First-principles data

The reaction C5H9O2* + H2O → tBuCOOH + OH* at a full inhibitor layer of pivalic acid (bound by tBuCOOH + OH* → C5H9O2* + H2O; 2.8 per nm²) on amorphous SiO2 with 4.1 OH/nm² (10 Pa gas pressure, 1.45 nm² cell) was studied in transition-state theory on ωB97M-V//r²SCAN+rVV10 (remark: r2SCAN+rVV10 missed its lab check on layers' densities and losses; a higher saddle may lie on the way; one patch of a glass that a learned potential made; the loss may only thin the layer; the slab has a lower form), where its log10 of net reaction events per site per second at 150 °C, disregarding competing reactions equals -4.9, its log10 of net reaction events per site per second at 250 °C, disregarding competing reactions equals -3.9, its log10 of net reaction events per site per second at 350 °C, disregarding competing reactions equals -3.2 and its log10 of net reaction events per site per second at 450 °C, disregarding competing reactions equals -2.7.

Within HSE06 on r²SCAN geometries, an O atom (bonded to 2 In and 1 Ga; 3.92 Å from the defect) at an O vacancy holding two H (charge +2; as one H on metal and a hydroxyl; the missing O was bonded to 3 In and 1 Zn; nearest metals In at 2.1 Å, In at 2.1 Å, In at 2.6 Å, Zn at 2.7 Å and Ga at 3.2 Å) in melt-quenched amorphous InGaZnO4 (quench rate 3 K/ps) (remark: such values missed their lab check; a learned potential made the glass) is found to have an oxygen-17 quadrupolar coupling C_Q of 6.10 MHz.